Calculations on PbAcBa2 (space group Fm-3m, cubic) with r2SCAN+rVV10 yield a net spin moment of 0.00 μ_B/atom. With r2SCAN+U, we obtain for Ga2Ni4Sr6O17 (space group P-1, triclinic) a decomposition energy (negative if stable) of 54 meV atom⁻¹.